Within DFT (r2SCAN), the (100) surface plane of Sr-Rh compound SrRh$_2$ (Fd$\bar{3}$m) (outermost layer half a layer of Sr, subsurface 2 Rh) is found to have a γ$_{surf}$ of 1.4 J/m^2. Within r²SCAN+U, FeVO$_4$-II(010) (outermost layer half a layer of Fe, subsurface 2 O) is found to have a γ$_{surf}$ of 0.6 J/m^2.